First-principles data

* rock salt AlN with In on 12.5% of the cation sites and Y on 12.5% of the cation sites, stress-free, one quasi-random Al36In6Y6N48 cell: HSE06 on r²SCAN+rVV10 geometries (remark: this method missed its lab check) computed electronic band gap (counting any defect levels) 3.92 eV
* SrZrO3 perovskite (2 In_Zr + 1 O vacancy per 8 f.u.), min-energy config. found, stress = 0, SG Pm: HSE06 on r²SCAN+rVV10 geometries (remark: not checked against measurements) computed electronic band gap 3.81 eV
* anatase TiO2/ZrO2 (001) superlattice, 5 + 1 cation layers per period, relaxed at zero stress, C2221: DFT-LDA (remark: not checked against measurements) computed electronic band gap 2.04 eV
* wurtzite GaN with Zn on 8.33% of the cation sites and Zr on 8.33% of the cation sites, (0001) film at -2% biaxial strain, one quasi-random Ga40Zn4Zr4N48 cell, uniform polarization reversal through the layered hexagonal structure: HSE06 on r²SCAN+rVV10 geometries computed electronic band gap (at the transition state) 2.84 eV
* monoclinic HfO2, space group P21/c, with Al on 12.5% and W on 6.25% of cation sites, fully relaxed, single Hf26Al4W2O64 SQS: r²SCAN+rVV10 (remark: not checked against measurements) computed electronic band gap (counting any defect levels) 2.87 eV
* ZrO2 in the tetragonal P42/nmc structure with Mg replacing 6.25% of the cations, charge-balanced by vacancies on 3.12% of the O sites, polar-phase (111) in-plane lattice, ε∥ = +2%, this phase in its lowest-energy epitaxial orientation, single quasirandom Zr30Mg2O62 supercell: HSE06 on r²SCAN+rVV10 geometries (remark: not checked against measurements; the tetragonal cell is distorted, and is tetragonal only on average) computed electronic band gap (counting any defect levels) 5.45 eV
* heterobilayer of SnSSe over ZrSe2, stacked AbC AcB, with atomic planes S, Sn, Se from the bottom up in the upper layer, sites labeled bottom to top, uppercase for anions and lowercase for cations, strained to the same lattice parameter: rev-vdW-DF2 (remark: not checked against measurements; rough, as the gap is nearly or fully closed) computed electronic band gap 0.09 eV
* lithium and tantalum co-doped GaN, hexagonal BN-like polymorph with planarity enforced, 16.7% and 16.7% of cation sites respectively, fully relaxed, single Ga32Li8Ta8N48 SQS: r²SCAN+rVV10 (remark: the same calculation in HSE06 missed its lab check) computed electronic band gap (counting any defect levels) 0.37 eV
* Al:ZrO2, monoclinic P21/c, with 12.5% of the cations replaced by Al in a cluster of neighbouring sites and compensating vacancies on 3.12% of the O sites, fully relaxed Zr28Al4O62 supercell: HSE06 hybrid DFT (remark: not checked against measurements) computed electronic band gap (counting any defect levels) 5.24 eV
* polar orthorhombic (Pca21) Hf0.5Zr0.5O2 with Al on 6.25% of the cation sites and W on 3.12% of the cation sites, stress-free, one quasi-random Zr15Hf14Al2WO64 cell, uniform polarization reversal with the polar and spacer layers swapping roles: HSE06 on r²SCAN+rVV10 geometries (remark: another path to the same state is lower) computed electronic band gap (at the transition state) 4.28 eV
* Si-alloyed polar Pca2₁ Hf0.75Zr0.25O2 with Si on 3.12% of cation sites, mechanically free, single SQS configuration Hf23Zr8SiO64, uniform polarization flip, spacer layers turn polar and polar layers turn into spacers: HSE06 on r²SCAN+rVV10 geometries (remark: another path to the same state is lower) computed electronic band gap (at the transition state) 6.24 eV
* orthorhombic antipolar HfO2 (space group No. 61, Pbca) containing silicon on 3.12% and tin on 3.12% of its cation sites, fully relaxed, single Hf30SiSnO64 SQS: HSE06 on r²SCAN+rVV10 geometries (remark: not checked against measurements) computed electronic band gap (counting any defect levels) 5.46 eV
* Gd-doped polar orthorhombic HfO2 (Pca2₁) with Gd on 6.25% of cation sites and charge-compensating vacancies on 1.56% of O sites, (001) film, equibiaxial strain -2%, one SQS realization (Hf30Gd2O63), lowest unconstrained path found for polarization switching in 32 f.u.: HSE06 on r²SCAN+rVV10 geometries (remark: 4f levels left out) computed electronic band gap (at the transition state) 5.11 eV
* calcium and tantalum co-doped o-HfO2 (Pbcn), dopant contents 6.25% Ca and 12.5% Ta of cation sites, fully relaxed, single Hf26Ta4Ca2O64 SQS: HSE06 on r²SCAN+rVV10 geometries (remark: not checked against measurements) computed electronic band gap (counting any defect levels) 5.44 eV
* Ag-doped polar orthorhombic Hf0.5Zr0.5O2 (Pca2₁) with Ag on 6.25% of cation sites and charge-compensating vacancies on 4.69% of O sites, unstressed, one Hf15Zr15Ag2O61 SQS, uniform polarization inversion, polar → tetragonal → reversed polar: HSE06 on r²SCAN+rVV10 geometries (remark: the tetragonal structure is distorted) computed electronic band gap (at the transition state) 4.15 eV
* Sc- and V-codoped o-HfO2 (Pca2₁), Sc at 6.25% and V at 6.25% of the cation sublattice, fully relaxed, single Hf28Sc2V2O64 SQS: HSE06 on r²SCAN+rVV10 geometries (remark: not checked against measurements) computed electronic band gap (counting any defect levels) 3.13 eV
* P21/c Hf0.75Zr0.25O2 with 12.5% of the cations replaced by La, charge-balanced by O vacancies at 3.12% site concentration, fully relaxed, single Hf21Zr7La4O62 SQS: HSE06 on r²SCAN+rVV10 geometries (remark: not checked against measurements) computed electronic band gap (counting any defect levels) 5.17 eV
* wurtzite GaN co-doped with Li (12.5% of cation sites) and Si (25% of cation sites), unstressed, one Ga30Si12Li6N48 SQS, +P to −P along the lowest unconstrained path located, 48 f.u. switched: HSE06 on r²SCAN+rVV10 geometries computed electronic band gap (at the transition state) 2.35 eV
* polar orthorhombic (Pca21) ZrO2 with In on 6.25% of the cation sites and compensating vacancies on 1.56% of the O sites, clamped to the polar phase's (001) plane at +2% biaxial strain, in its own lowest orientation, one quasi-random Zr30In2O63 cell: DFT (PBEsol) (remark: not checked against measurements) computed electronic band gap (counting any defect levels) 3.42 eV
* polar orthorhombic (Pca21) Hf0.5Zr0.5O2 with Er on 6.25% of the cation sites and compensating vacancies on 1.56% of the O sites, clamped to the polar phase's (111) plane at -2% biaxial strain, in its own lowest orientation, one quasi-random Hf15Zr15Er2O63 cell: HSE06 on r²SCAN+rVV10 geometries (remark: not checked against measurements; 4f levels left out) computed electronic band gap (counting any defect levels) 4.87 eV
* AlN, layered hexagonal, buckling suppressed by constraint, Y dopant on 8.33% of cation sites, epitaxially strained to the (0001) plane of the wurtzite phase at +3% biaxial strain, single Al44Y4N48 SQS: HSE06 on r²SCAN+rVV10 geometries (remark: this method missed its lab check) computed electronic band gap (counting any defect levels) 3.90 eV
* HfSSe(S-Hf-Se)/GaSe in AbbA CaB stacking, HfSSe on top and its atoms listed from the bottom, sites labeled bottom to top, uppercase for anions and lowercase for cations, strained to the same lattice parameter: DFT-LDA (remark: not checked against measurements) computed electronic band gap 0.64 eV
* wurtzite ZnS with Mg on 41.7% of the cation sites, stress-free, one quasi-random Zn28Mg20S48 cell: HSE06 on r²SCAN+rVV10 geometries (remark: this method missed its lab check) computed electronic band gap (counting any defect levels) 3.87 eV
* wurtzite Al0.75Sc0.25N co-doped with Zn (2.08% of cation sites) and Hf (2.08% of cation sites), unstressed, one Al34Sc12HfZnN48 SQS, +P to −P along the lowest unconstrained path located, 48 f.u. switched: HSE06 on r²SCAN+rVV10 geometries computed electronic band gap (at the transition state) 4.06 eV